DFT results

Ga1 P3 Sn1 Zn1 (space group No. 9) by a calculation of effective masses (r2SCAN on HSE06's structure, without spin-orbit coupling) => hole mass in the lightest direction 0.21 mₑ, hole mass in the heaviest direction 1.04 mₑ, holes' distance to the next band at their edge 0.04 eV, electrons' least distance to the next band, among the states near their edge 0.05 eV, holes' least distance to the next band, among the states near their edge 0.03 eV, mean mass of the heavier carrier in r2SCAN 0.41 mₑ
Ag1 Na3 S2 (space group No. 72) by a calculation of effective masses (r2SCAN on HSE06's structure, without spin-orbit coupling) => hole mass in the lightest direction 1.46 mₑ, hole mass in the heaviest direction 2.03 mₑ, holes' distance to the next band at their edge 0.20 eV, electrons' least distance to the next band, among the states near their edge 0.75 eV, holes' least distance to the next band, among the states near their edge 0.03 eV
Cl3 Lu1 (space group No. 148) by a calculation of effective masses (r2SCAN on HSE06+D3's structure, without spin-orbit coupling) => hole mass in the lightest direction 0.74 mₑ, hole mass in the heaviest direction 3.80 mₑ, holes' distance to the next band at their edge 0.26 eV, electrons' least distance to the next band, among the states near their edge 0.06 eV, holes' least distance to the next band, among the states near their edge 0.16 eV, mean mass of the heavier carrier in r2SCAN 1.84 mₑ
MoTe2 (space group R3m) by a calculation of effective masses (r2SCAN on HSE06+D3's structure, without spin-orbit coupling) => hole mass in the lightest direction 1.02 mₑ, hole mass in the heaviest direction 3.30 mₑ, holes' distance to the next band at their edge 1.25 eV, electrons' least distance to the next band, among the states near their edge 0.92 eV, holes' least distance to the next band, among the states near their edge 1.17 eV
O2 Tl1 Y1 (space group No. 194) by a calculation of effective masses (r2SCAN on HSE06's structure, without spin-orbit coupling) => hole mass in the lightest direction 0.35 mₑ, hole mass in the heaviest direction 2.24 mₑ, holes' distance to the next band at their edge 0.81 eV, electrons' least distance to the next band, among the states near their edge 0.00 eV, holes' least distance to the next band, among the states near their edge 0.65 eV, distance from the electrons' edge to the other spin's 0.00 eV
Ag1 Sc1 Te2 (space group No. 156) by a calculation of effective masses (r2SCAN on HSE06+D3's structure, without spin-orbit coupling) => hole mass in the lightest direction 0.22 mₑ, hole mass in the heaviest direction 0.84 mₑ, holes' distance to the next band at their edge 0.00 eV, electrons' least distance to the next band, among the states near their edge 1.12 eV, holes' least distance to the next band, among the states near their edge 0.00 eV, mean mass of the heavier carrier in r2SCAN 0.70 mₑ
NaLiZnSe2 (space group P3m1) by a calculation of effective masses (r2SCAN on HSE06's structure, without spin-orbit coupling) => hole mass in the lightest direction 1.09 mₑ, hole mass in the heaviest direction 5.22 mₑ, holes' distance to the next band at their edge 0.00 eV, electrons' least distance to the next band, among the states near their edge 2.99 eV, holes' least distance to the next band, among the states near their edge 0.00 eV, mean mass of the heavier carrier in r2SCAN 1.48 mₑ
Ge1 In2 O6 Zn1 (space group No. 146) by a calculation of effective masses (r2SCAN on HSE06's structure, without spin-orbit coupling) => hole mass in the lightest direction 2.73 mₑ, hole mass in the heaviest direction 5.14 mₑ, holes' distance to the next band at their edge 0.15 eV, electrons' least distance to the next band, among the states near their edge 3.86 eV, holes' least distance to the next band, among the states near their edge 0.00 eV
As1 I1 Sn1 (space group No. 62) by r²SCAN => hole mass in the lightest direction 0.39 mₑ, hole mass in the heaviest direction 2.52 mₑ, density-of-states mass of the holes 1.63 mₑ, holes' distance to the next band at their edge 0.44 eV, holes' least distance to the next band, among the states near their edge 0.00 eV, distance from the holes' edge to the other spin's 0.00 eV
Br2 Ca2 Hf1 P2 (space group No. 166) by r2SCAN+rVV10 => hole mass in the lightest direction 0.20 mₑ, density-of-states mass of the holes 1.07 mₑ, holes' distance to the next band at their edge 0.00 eV, holes' least distance to the next band, among the states near their edge 0.00 eV, distance from the holes' edge to the other spin's 0.00 eV
N4 Th3 (space group No. 166) by a calculation of effective masses (r2SCAN on HSE06's structure, without spin-orbit coupling) => hole mass in the lightest direction 0.72 mₑ, hole mass in the heaviest direction 28.72 mₑ, holes' distance to the next band at their edge 0.78 eV, electrons' least distance to the next band, among the states near their edge 1.01 eV, holes' least distance to the next band, among the states near their edge 0.53 eV
monoclinic Y2WO6 by a calculation of effective masses (r2SCAN on HSE06's structure, without spin-orbit coupling) => hole mass in the lightest direction 4.51 mₑ, hole mass in the heaviest direction 7.26 mₑ, holes' distance to the next band at their edge 0.12 eV, electrons' least distance to the next band, among the states near their edge 0.00 eV, holes' least distance to the next band, among the states near their edge 0.00 eV, distance from the electrons' edge to the other spin's 0.00 eV
Hf1 O4 Ra2 (space group No. 139) by a calculation of effective masses (r2SCAN on HSE06's structure, without spin-orbit coupling) => hole mass in the lightest direction 0.82 mₑ, hole mass in the heaviest direction 2.15 mₑ, holes' distance to the next band at their edge 0.63 eV, electrons' least distance to the next band, among the states near their edge 0.10 eV, holes' least distance to the next band, among the states near their edge 0.35 eV
Zn2SiO4-II by a calculation of effective masses (r2SCAN on HSE06's structure, without spin-orbit coupling) => hole mass in the lightest direction 4.52 mₑ, hole mass in the heaviest direction 8.96 mₑ, holes' distance to the next band at their edge 0.14 eV, electrons' least distance to the next band, among the states near their edge 3.76 eV, holes' least distance to the next band, among the states near their edge 0.02 eV
Ag1 Te2 Y1 (space group No. 113) by a calculation of effective masses (r2SCAN on HSE06+D3's structure, without spin-orbit coupling) => hole mass in the lightest direction 0.33 mₑ, hole mass in the heaviest direction 0.47 mₑ, holes' distance to the next band at their edge 0.19 eV, electrons' least distance to the next band, among the states near their edge 0.13 eV, holes' least distance to the next band, among the states near their edge 0.15 eV, mean mass of the heavier carrier in r2SCAN 0.56 mₑ
LiAlTe2 (space group I-42d) by a calculation of effective masses (r2SCAN on HSE06's structure, without spin-orbit coupling) => hole mass in the lightest direction 0.62 mₑ, hole mass in the heaviest direction 0.85 mₑ, holes' distance to the next band at their edge 0.18 eV, electrons' least distance to the next band, among the states near their edge 0.13 eV, least vertical distance from the holes' band to the next, near its edge, in r2SCAN 0.10 eV